Relaxed structures from a DFT study of a Si vacancy near the interface of Si3N4 on Si(001)

They can include metastable forms and reference structures, such as a clean host or a free molecule. Learned potentials proposed many of the starting structures, and made any amorphous part.

A periodic cell (H18N72Si162, charge -1, net moment 1 μB), relaxed in r2SCAN:
252
Lattice="11.5491 0 0 0 11.5491 0 0.5542 0.4135 28.1478" pbc="T T T"
N 6.865 3.537 0.025
Si 6.571 8.954 0.04
N 11.403 5.036 0.091
N 6.561 10.642 0.122
H 0.11 5.997 0.283
N 4.041 3.944 0.459
N 4.159 0.223 0.571
Si 9.717 0.458 0.804
Si 9.924 4.559 0.979
Si 9.729 8.472 0.963
Si 2.483 3.468 1.143
Si 5.643 3.801 1.212
Si 2.549 11.523 1.236
Si 2.819 7.723 1.331
Si 5.648 11.413 1.414
Si 5.218 7.832 1.544
Si 9.967 2.366 2.225
Si 2.127 5.662 2.351
Si 9.771 6.387 2.379
Si 5.886 5.804 2.514
Si 9.636 10.195 2.491
Si 5.991 1.915 2.578
Si 2.163 9.635 2.58
Si 2.267 1.808 2.703
Si 5.719 9.672 2.934
Si 8.033 2.149 3.733
Si 0.183 6.04 3.711
Si 0.2 2.134 3.796
Si 7.874 6.036 3.779
Si 0.098 9.861 3.786
Si 3.966 5.758 3.895
Si 7.829 9.826 3.966
Si 4.143 1.917 4.059
Si 3.841 9.717 4.227
Si 0.178 4.091 5.124
Si 7.925 4.063 5.129
Si 0.161 0.207 5.206
Si 7.89 0.252 5.236
Si 0.16 7.897 5.167
Si 4.042 3.911 5.309
Si 3.943 7.681 5.332
Si 7.849 7.86 5.262
Si 4 0.106 5.5
Si 9.822 4.035 6.532
Si 9.805 0.158 6.616
Si 2.059 4.006 6.577
Si 6.013 4.006 6.574
Si 2.017 7.812 6.637
Si 5.922 7.806 6.62
Si 9.801 7.811 6.588
Si 2.009 0.178 6.701
Si 6.006 0.162 6.695
Si 9.803 2.132 7.935
Si 2.034 2.127 8.002
Si 5.967 2.121 7.996
Si 2.05 5.894 7.99
Si 5.954 5.895 7.986
Si 9.802 5.894 7.993
Si 2.059 9.739 7.988
Si 5.96 9.728 7.985
Si 9.796 9.737 7.959
Si 3.999 2.117 9.318
Si 7.898 2.124 9.335
Si 4 5.901 9.328
Si 4.009 9.742 9.32
Si 7.875 9.704 9.346
Si 11.68 2.126 9.366
Si 7.856 5.883 9.364
Si 11.72 5.872 9.39
Si 11.702 9.709 9.36
Si 4.006 11.696 10.616
Si 7.879 11.7 10.601
Si 11.697 11.693 10.623
Si 3.988 4.009 10.738
Si 4.007 7.809 10.71
Si 7.861 7.783 10.747
Si 7.819 3.996 10.794
Si 11.739 3.996 10.817
Si 11.726 7.785 10.764
Si 5.953 0.182 11.931
Si 2.071 11.709 11.955
Si 9.781 11.652 11.965
Si 9.777 4.044 12.109
Si 2.118 7.792 12.14
Si 5.912 7.773 12.104
Si 9.787 7.757 12.113
Si 5.843 3.934 12.18
Si 2.145 3.967 12.213
Si 9.747 2.036 13.274
Si 9.794 9.74 13.35
Si 2.113 9.828 13.332
Si 5.944 9.82 13.261
Si 2.176 1.945 13.485
Si 5.691 1.929 13.494
Si 2.157 5.898 13.62
Si 5.857 5.865 13.567
Si 9.794 5.899 13.608
Si 7.78 1.99 14.521
Si 11.673 2.006 14.581
Si 4.064 10.32 14.557
Si 7.848 9.717 14.655
Si 11.722 9.778 14.69
Si 7.794 5.828 14.925
Si 11.767 5.924 14.991
Si 4.033 5.934 15.125
Si 3.823 1.382 15.226
Si 4.141 8.404 15.886
Si 7.884 11.698 15.906
Si 11.617 11.72 16.002
Si 7.847 3.718 16.072
Si 11.723 3.786 16.087
Si 7.777 7.862 16.142
Si 11.859 7.998 16.236
Si 3.975 3.533 16.545
H 9.607 9.8 17.125
Si 2.022 0.389 17.301
Si 9.691 0.691 17.288
Si 9.797 3.166 17.271
Si 9.754 8.312 17.293
Si 2.407 8.758 17.345
Si 5.903 8.573 17.424
Si 6.082 11.742 17.386
Si 6.158 3.2 17.65
Si 1.815 3.318 17.737
N 6.055 10.169 18.16
N 2.176 10.362 18.168
N 6.349 1.543 18.487
N 1.56 1.675 18.483
N 2.809 7.494 18.502
H 6.395 6.702 18.744
N 5.672 7.416 18.707
N 9.809 4.021 18.865
N 6.657 4.347 18.938
N 1.341 4.564 18.932
H 11.611 7.25 18.88
H 6.662 10.125 18.984
N 4.03 5.141 19.431
Si 4.201 6.872 19.373
N 11.177 9.933 19.402
Si 9.952 11.185 19.395
Si 1.395 7.402 19.491
Si 9.867 8.742 19.597
Si 8.234 4.093 19.663
Si 11.339 4.279 19.745
Si 1.304 10.222 19.715
Si 0.767 1.398 20.047
N 8.793 10.097 20.12
Si 6.449 1.709 20.231
Si 5.377 4.327 20.171
Si 2.476 4.949 20.241
N 10.665 0.88 20.276
H 10.037 1.656 20.458
N 1.701 8.809 20.489
N 7.845 2.653 20.627
N 5.124 2.727 20.695
N 0.501 2.957 20.652
N 1.764 6.403 20.782
N 1.621 11.581 20.782
H 4.022 10.275 20.867
N 9.328 7.789 20.977
N 8.405 5.083 21.08
H 6.137 8.666 21.058
N 4.185 7.216 21.166
N 10.97 5.104 21.262
N 6.018 0.59 21.518
Si 2.609 7.787 21.491
H 6.527 5.812 21.592
Si 8.377 9.239 21.581
N 5.788 5.123 21.659
Si 9.614 6.18 21.669
N 6.646 9.251 21.721
N 3.085 4.421 21.799
N 4.008 10.428 21.877
Si 11.261 3.525 22.037
Si 8.313 3.628 21.992
Si 4.901 1.822 22.152
Si 4.294 5.742 22.192
Si 2.666 11.508 22.208
Si 5.721 10.598 22.286
N 3.187 1.608 22.359
N 9.798 2.82 22.386
H 11.6 8.793 22.468
Si 2.516 3.142 22.817
H 11.031 11.598 22.793
N 11.32 8.001 23.035
N 2.421 8.117 23.085
N 0.833 3.068 23.209
N 8.979 9.562 23.225
N 9.303 6.44 23.412
N 7.997 3.833 23.708
N 5.452 2.052 23.816
Si 9.831 8.107 23.818
N 2.111 10.87 23.792
N 10.903 11.546 23.804
N 8.235 0.967 23.858
Si 9.115 2.44 23.898
N 4.229 5.975 23.906
Si 1.123 7.458 23.905
N 6.068 10.841 24.001
N 1.37 5.816 24.08
H 4.445 7.941 24.226
Si 9.24 11.1 24.172
Si 2.683 9.278 24.294
Si 6.6 0.901 24.441
N 3.095 3.554 24.361
H 0.605 5.308 24.514
Si 8.403 5.35 24.473
Si 2.836 5.227 24.735
N 4.314 8.843 24.676
Si 11.996 2.766 24.829
Si 0.812 11.561 24.764
N 7.052 6.319 24.883
Si 5.502 5.659 25.009
N 10.289 2.53 25.067
Si 4.473 2.814 25.061
N 1.422 8.458 25.305
Si 5.569 9.786 25.278
N 1.303 1.507 25.527
N 10.112 8.413 25.545
N 5.246 4.158 25.785
N 11.956 4.107 25.894
N 8.82 10.85 25.851
N 9.123 4.904 26.009
N 11.902 10.731 26.137
N 6.586 1.02 26.189
Si 10.317 3.742 26.243
Si 11.68 9.052 26.247
N 3.934 1.749 26.311
N 6.994 8.851 26.279
Si 8.833 9.237 26.348
Si 6.777 7.088 26.441
N 2.821 5.354 26.48
N 4.755 10.593 26.513
N 5.199 6.536 26.565
Si 2.313 1.731 26.935
Si 8.009 0.397 27.031
Si 5.043 0.646 26.997
H 4.045 10.049 26.984
Si 4.449 5.078 27.066
Si 1.424 4.591 27.154
H 10.271 3.265 27.624
Si 8.588 5.091 27.679
N 7.795 6.591 27.689
Si 12.005 11.086 27.818
N 9.041 1.332 27.905
N 2.062 3.195 27.932
H 2.99 8.316 28.048
N 11.613 9.257 28.017
N 2.044 11.895 27.989
H 7.762 2.983 28.121
H 8.392 7.318 28.072
N 8.854 9.008 28.058

A periodic cell (H18N72Si162), relaxed in r2SCAN:
252
Lattice="11.5491 0 0 0 11.5491 0 0.5542 0.4135 28.1478" pbc="T T T"
N 6.863 3.537 0.023
Si 6.569 8.956 0.045
N 11.401 5.037 0.092
N 6.558 10.644 0.122
H 0.106 6 0.281
N 4.04 3.944 0.46
N 4.158 0.227 0.574
Si 9.717 0.458 0.804
Si 9.924 4.56 0.98
Si 9.726 8.471 0.964
Si 2.482 3.468 1.144
Si 5.643 3.801 1.212
Si 2.548 11.523 1.238
Si 2.817 7.723 1.327
Si 5.646 11.415 1.415
Si 5.215 7.831 1.544
Si 9.968 2.366 2.223
Si 2.126 5.662 2.347
Si 9.77 6.388 2.378
Si 5.886 5.804 2.511
Si 9.635 10.196 2.489
Si 5.992 1.916 2.577
Si 2.162 9.633 2.577
Si 2.267 1.807 2.702
Si 5.718 9.672 2.932
Si 8.035 2.149 3.729
Si 0.183 6.041 3.706
Si 0.2 2.134 3.792
Si 7.874 6.036 3.775
Si 0.098 9.862 3.779
Si 3.966 5.758 3.89
Si 7.828 9.827 3.962
Si 4.144 1.917 4.055
Si 3.84 9.717 4.223
Si 0.18 4.092 5.116
Si 7.927 4.063 5.123
Si 0.163 0.207 5.199
Si 7.892 0.252 5.23
Si 0.161 7.899 5.159
Si 4.044 3.911 5.303
Si 3.944 7.68 5.325
Si 7.851 7.86 5.256
Si 4.002 0.106 5.494
Si 9.826 4.035 6.524
Si 9.807 0.157 6.607
Si 2.061 4.006 6.568
Si 6.015 4.007 6.565
Si 2.018 7.814 6.628
Si 5.924 7.807 6.611
Si 9.804 7.813 6.579
Si 2.01 0.178 6.693
Si 6.008 0.162 6.688
Si 9.808 2.131 7.924
Si 2.037 2.128 7.992
Si 5.97 2.122 7.986
Si 2.053 5.894 7.977
Si 5.958 5.896 7.975
Si 9.809 5.896 7.979
Si 2.062 9.74 7.979
Si 5.963 9.729 7.975
Si 9.799 9.737 7.95
Si 4.003 2.118 9.305
Si 7.903 2.124 9.322
Si 4.003 5.904 9.312
Si 7.864 5.885 9.345
Si 4.012 9.741 9.309
Si 7.878 9.704 9.335
Si 11.706 9.708 9.35
Si 11.683 2.124 9.355
Si 11.725 5.875 9.377
Si 4.011 11.697 10.601
Si 7.885 11.701 10.588
Si 11.702 11.691 10.612
Si 3.99 4.014 10.718
Si 4.01 7.808 10.698
Si 7.87 7.781 10.73
Si 7.83 4 10.773
Si 11.739 3.997 10.799
Si 11.736 7.785 10.754
Si 5.958 0.178 11.914
Si 2.078 11.7 11.942
Si 9.786 11.65 11.952
Si 5.852 3.953 12.149
Si 9.781 4.047 12.098
Si 2.127 7.795 12.135
Si 5.921 7.766 12.081
Si 9.796 7.751 12.097
Si 2.144 3.982 12.187
Si 5.95 9.809 13.236
Si 9.757 2.035 13.258
Si 9.82 9.735 13.33
Si 2.133 9.831 13.334
Si 2.153 1.957 13.443
Si 5.705 1.95 13.451
Si 2.155 5.897 13.611
Si 5.859 5.868 13.555
Si 9.803 5.899 13.598
Si 7.78 2.026 14.499
Si 11.673 2.008 14.583
Si 7.861 9.674 14.614
Si 4.096 10.306 14.557
Si 11.738 9.771 14.685
Si 7.798 5.827 14.907
Si 11.769 5.924 14.988
Si 3.843 1.494 15.114
Si 4.034 5.928 15.11
Si 7.958 11.684 15.803
Si 4.127 8.379 15.874
Si 11.636 11.715 15.992
Si 7.86 3.729 16.072
Si 11.727 3.788 16.085
Si 7.806 7.851 16.134
Si 11.861 7.997 16.237
Si 3.971 3.55 16.54
H 9.607 9.808 17.119
Si 2.026 0.389 17.325
Si 9.709 0.691 17.295
Si 9.803 3.17 17.274
Si 9.765 8.323 17.304
Si 2.405 8.754 17.347
Si 5.913 8.528 17.377
Si 6.478 11.688 17.526
Si 6.165 3.224 17.635
Si 1.81 3.314 17.739
N 6.079 10.159 18.121
N 2.182 10.358 18.177
N 6.378 1.53 18.497
N 1.557 1.676 18.494
N 2.808 7.483 18.494
N 5.649 7.469 18.722
N 9.81 4.016 18.866
N 6.658 4.331 18.938
N 1.341 4.56 18.929
H 11.612 7.246 18.884
H 6.48 6.995 19.057
H 5.986 10.074 19.132
N 4.029 5.136 19.423
Si 4.194 6.869 19.375
N 11.18 9.932 19.399
Si 9.957 11.182 19.416
Si 1.397 7.396 19.492
Si 9.862 8.748 19.611
Si 8.236 4.089 19.667
Si 1.305 10.219 19.725
Si 11.341 4.279 19.75
Si 0.77 1.402 20.061
N 8.806 10.108 20.146
Si 5.372 4.32 20.168
Si 2.478 4.94 20.243
N 10.667 0.892 20.266
Si 6.454 1.712 20.262
H 10.038 1.66 20.478
N 1.71 8.803 20.487
N 7.849 2.648 20.63
N 5.117 2.716 20.684
N 0.506 2.962 20.66
N 1.772 6.397 20.78
N 1.617 11.578 20.789
H 3.998 10.251 20.887
N 9.307 7.783 20.972
N 8.402 5.08 21.079
N 4.193 7.21 21.167
N 10.968 5.107 21.261
H 6.065 8.542 21.253
N 6.012 0.584 21.522
Si 2.612 7.781 21.497
H 6.547 5.774 21.611
Si 8.363 9.236 21.586
N 5.784 5.11 21.654
Si 9.611 6.18 21.674
N 6.628 9.262 21.706
N 3.089 4.413 21.796
N 4 10.426 21.892
Si 11.262 3.529 22.044
Si 8.316 3.627 22
Si 4.89 1.821 22.158
Si 4.295 5.731 22.2
Si 2.657 11.506 22.223
Si 5.71 10.596 22.303
N 3.179 1.607 22.36
N 9.799 2.818 22.385
H 11.596 8.809 22.492
Si 2.512 3.142 22.824
H 11.029 11.588 22.796
N 11.314 7.996 23.029
N 2.419 8.115 23.087
N 0.831 3.07 23.213
N 8.972 9.558 23.224
N 9.3 6.438 23.412
N 7.997 3.832 23.708
N 5.449 2.054 23.814
Si 9.827 8.106 23.823
N 2.104 10.867 23.797
N 10.898 11.542 23.806
N 8.23 0.966 23.854
Si 9.114 2.436 23.902
N 4.229 5.972 23.907
Si 1.117 7.455 23.906
N 6.059 10.845 24.01
N 1.369 5.813 24.077
H 4.437 7.932 24.247
Si 9.234 11.098 24.174
Si 2.678 9.275 24.301
Si 6.597 0.904 24.448
N 3.094 3.555 24.363
H 0.607 5.306 24.52
Si 8.401 5.349 24.478
Si 2.834 5.228 24.74
N 4.311 8.844 24.678
Si 11.994 2.766 24.835
Si 0.805 11.561 24.771
N 7.05 6.32 24.882
Si 5.502 5.658 25.014
N 10.287 2.53 25.069
Si 4.471 2.815 25.066
N 1.415 8.456 25.304
Si 5.565 9.784 25.289
N 1.301 1.506 25.528
N 10.107 8.414 25.545
N 5.245 4.157 25.787
N 11.954 4.108 25.895
N 8.814 10.851 25.851
N 9.122 4.903 26.01
N 11.897 10.73 26.142
N 6.584 1.025 26.192
Si 10.315 3.742 26.247
N 3.931 1.748 26.311
N 6.99 8.853 26.279
Si 11.675 9.05 26.252
Si 6.775 7.09 26.444
Si 8.828 9.238 26.35
N 2.819 5.355 26.482
N 4.75 10.594 26.518
N 5.198 6.536 26.565
Si 2.311 1.73 26.938
Si 8.007 0.399 27.034
Si 5.041 0.648 27.001
H 4.044 10.052 26.997
Si 4.447 5.078 27.069
Si 1.422 4.592 27.157
H 10.27 3.263 27.626
Si 8.586 5.092 27.681
N 7.795 6.592 27.689
Si 12.004 11.084 27.823
N 9.043 1.333 27.904
N 2.06 3.195 27.933
H 2.99 8.316 28.044
N 11.613 9.253 28.019
N 2.042 11.894 27.99
H 7.76 2.983 28.118
H 8.39 7.319 28.074
N 8.852 9.01 28.059

A periodic cell (H18N72Si162, charge +3, net moment 1 μB), relaxed in r2SCAN:
252
Lattice="11.5491 0 0 0 11.5491 0 0.5542 0.4135 28.1478" pbc="T T T"
N 6.87 3.54 0.026
Si 6.567 8.963 0.042
N 11.416 5.024 0.11
N 6.575 10.654 0.133
H 0.091 6.002 0.255
N 4.043 3.932 0.465
N 4.163 0.231 0.582
Si 9.734 0.442 0.801
Si 9.93 4.55 0.971
Si 9.724 8.463 0.951
Si 2.487 3.455 1.14
Si 5.646 3.801 1.209
Si 2.555 11.524 1.239
Si 2.816 7.728 1.313
Si 5.653 11.421 1.417
Si 5.213 7.838 1.535
Si 9.967 2.36 2.238
Si 2.129 5.667 2.335
Si 9.766 6.391 2.384
Si 5.883 5.811 2.498
Si 9.64 10.172 2.506
Si 5.998 1.923 2.58
Si 2.165 9.63 2.577
Si 2.27 1.81 2.713
Si 5.717 9.671 2.93
Si 8.037 2.16 3.732
Si 0.189 6.043 3.685
Si 0.207 2.142 3.793
Si 7.869 6.046 3.762
Si 0.105 9.873 3.771
Si 3.968 5.766 3.877
Si 7.819 9.846 3.958
Si 4.152 1.929 4.053
Si 3.837 9.734 4.218
Si 0.181 4.11 5.113
Si 7.928 4.082 5.116
Si 0.165 7.908 5.143
Si 0.164 0.217 5.197
Si 7.896 0.269 5.228
Si 7.853 7.873 5.241
Si 4.046 3.926 5.295
Si 3.954 7.687 5.309
Si 4.006 0.116 5.491
Si 9.827 4.062 6.514
Si 9.809 0.172 6.596
Si 2.065 4.026 6.555
Si 6.02 4.027 6.55
Si 2.023 7.835 6.602
Si 5.929 7.828 6.59
Si 9.808 7.834 6.55
Si 2.013 0.196 6.681
Si 6.013 0.179 6.677
Si 9.81 2.152 7.9
Si 9.806 9.75 7.927
Si 2.037 2.148 7.972
Si 5.975 2.142 7.965
Si 2.058 5.921 7.954
Si 5.964 5.92 7.952
Si 9.81 5.935 7.96
Si 5.972 9.745 7.957
Si 2.068 9.756 7.957
Si 4.008 2.145 9.273
Si 7.909 2.15 9.293
Si 11.682 2.149 9.325
Si 4.01 5.943 9.278
Si 7.866 5.933 9.323
Si 11.729 5.916 9.349
Si 7.888 9.72 9.311
Si 11.71 9.724 9.322
Si 4.02 9.76 9.281
Si 7.909 0.171 10.547
Si 4.016 0.172 10.56
Si 11.696 0.162 10.568
Si 7.855 4.039 10.722
Si 11.729 4.032 10.749
Si 3.997 4.051 10.668
Si 4.017 7.838 10.677
Si 7.866 7.82 10.731
Si 11.74 7.818 10.739
Si 2.074 0.181 11.881
Si 5.976 0.196 11.851
Si 9.797 11.665 11.926
Si 2.139 4.04 12.109
Si 5.88 4.034 12.068
Si 9.788 4.072 12.067
Si 2.144 7.833 12.115
Si 5.903 7.823 12.091
Si 9.8 7.763 12.081
Si 9.788 2.054 13.221
Si 2.168 2.016 13.333
Si 5.84 2.025 13.312
Si 9.807 9.748 13.3
Si 2.119 9.886 13.306
Si 5.957 9.889 13.251
Si 5.886 5.901 13.533
Si 2.13 5.923 13.57
Si 9.8 5.909 13.578
Si 7.837 2.041 14.495
Si 11.72 2.071 14.527
Si 7.871 9.685 14.614
Si 11.728 9.735 14.65
Si 4.062 10.368 14.553
Si 4.003 1.644 14.811
Si 7.809 5.837 14.903
Si 11.761 5.927 14.967
Si 4.02 5.954 15.024
Si 7.981 11.688 15.796
Si 11.573 11.727 15.849
Si 4.113 8.419 15.908
Si 7.868 3.735 16.069
Si 11.723 3.799 16.079
Si 7.8 7.858 16.127
Si 11.827 7.98 16.226
Si 3.991 3.495 16.59
H 9.622 9.814 17.122
Si 9.728 0.698 17.316
Si 9.807 3.173 17.279
Si 9.746 8.327 17.317
Si 5.919 8.516 17.395
Si 2.339 8.684 17.352
Si 1.646 11.78 17.484
Si 6.206 3.183 17.648
Si 6.55 11.655 17.565
Si 1.777 3.288 17.735
N 6.106 10.139 18.145
N 2.045 10.293 18.214
N 6.418 1.505 18.506
N 1.477 1.615 18.5
N 2.777 7.448 18.5
N 5.628 7.435 18.707
N 9.813 3.996 18.87
N 6.661 4.302 18.935
N 1.343 4.508 18.936
H 11.602 7.209 18.89
H 6.46 6.982 19.073
H 6.025 10.052 19.159
N 4.026 5.098 19.405
Si 4.179 6.834 19.379
Si 1.378 7.347 19.522
N 11.135 9.906 19.467
Si 9.925 11.163 19.47
Si 9.808 8.73 19.63
Si 8.237 4.07 19.681
Si 11.335 4.255 19.768
Si 1.24 10.164 19.835
Si 0.734 1.37 20.142
N 8.75 10.097 20.149
Si 5.37 4.288 20.167
N 10.63 0.879 20.31
Si 6.461 1.687 20.286
Si 2.487 4.891 20.253
N 1.693 8.745 20.522
H 10.007 1.641 20.561
N 7.85 2.631 20.644
N 5.11 2.682 20.673
N 0.506 2.945 20.684
N 1.775 6.342 20.791
N 1.586 11.544 20.839
H 3.993 10.242 20.901
N 9.274 7.767 20.977
N 8.4 5.066 21.082
N 4.19 7.173 21.165
N 10.963 5.095 21.264
H 6.026 8.48 21.346
N 6.008 0.558 21.53
Si 2.611 7.727 21.526
N 5.787 5.081 21.645
H 6.551 5.743 21.601
Si 8.33 9.216 21.609
Si 9.602 6.169 21.685
N 6.601 9.237 21.716
N 3.104 4.373 21.8
N 3.99 10.405 21.907
Si 8.309 3.619 22.016
Si 11.258 3.529 22.071
Si 4.884 1.8 22.164
Si 4.303 5.694 22.211
Si 5.699 10.576 22.322
Si 2.661 11.481 22.268
N 3.172 1.584 22.365
N 9.795 2.812 22.396
H 11.6 8.811 22.53
Si 2.51 3.118 22.845
H 11.035 11.566 22.806
N 11.311 7.978 23.031
N 2.421 8.084 23.106
N 0.828 3.056 23.23
N 8.967 9.545 23.227
N 9.296 6.427 23.414
N 7.991 3.824 23.719
N 5.447 2.043 23.813
Si 9.826 8.093 23.83
N 2.103 10.841 23.823
N 10.898 11.527 23.815
N 8.227 0.955 23.851
Si 9.107 2.426 23.914
N 4.232 5.951 23.909
Si 1.109 7.43 23.92
N 6.053 10.834 24.022
N 1.365 5.788 24.08
Si 9.232 11.089 24.176
H 4.442 7.916 24.269
Si 2.676 9.245 24.323
Si 6.596 0.893 24.45
N 3.094 3.538 24.376
H 0.606 5.28 24.53
Si 8.396 5.345 24.485
Si 2.834 5.212 24.746
N 4.31 8.829 24.696
Si 0.801 11.543 24.785
Si 11.985 2.748 24.853
N 7.048 6.32 24.886
Si 5.505 5.647 25.022
N 10.276 2.517 25.085
Si 4.476 2.804 25.073
N 1.407 8.43 25.316
Si 5.563 9.774 25.304
N 1.298 1.489 25.537
N 10.102 8.403 25.551
N 5.25 4.146 25.793
N 11.947 4.091 25.913
N 8.816 10.847 25.853
N 9.122 4.907 26.013
N 6.589 1.023 26.195
N 11.896 10.711 26.154
N 3.934 1.735 26.315
Si 10.305 3.739 26.254
N 6.989 8.851 26.287
Si 11.671 9.032 26.258
Si 8.825 9.233 26.35
Si 6.771 7.087 26.449
N 2.819 5.344 26.486
N 4.761 10.584 26.541
N 5.196 6.527 26.572
Si 2.315 1.719 26.939
Si 5.047 0.643 27.005
H 4.041 10.05 27.01
Si 8.015 11.945 27.028
Si 4.448 5.068 27.071
Si 1.426 4.579 27.163
H 10.228 3.274 27.643
Si 8.585 5.099 27.679
N 7.791 6.596 27.698
Si 12.018 11.061 27.829
N 9.058 1.319 27.914
N 2.064 3.182 27.938
H 2.987 8.326 28.032
N 11.62 9.233 28.029
N 2.044 11.886 28
H 7.752 2.984 28.102
H 8.387 7.324 28.081
N 8.852 9.013 28.061
